DFT results

We ran r2SCAN on La3Mn2Fe2Si4 in I-4m2 and found that its largest atomic moment is 3.44 μB, its magnetisation is 0.14 T and its size of the spin polarisation at Fermi level is 7 %. When PdPtSnO6 in R3 is calculated with r²SCAN+rVV10, the volume is 11.8 Å³/atom. We ran r²SCAN+U on nickel chromate (NiCrO4) in Cmcm and found that its bulk modulus is 85 GPa. We ran r2SCAN on NaBeN in P6_3/mmc and found that its volume is 9.9 Å³/atom.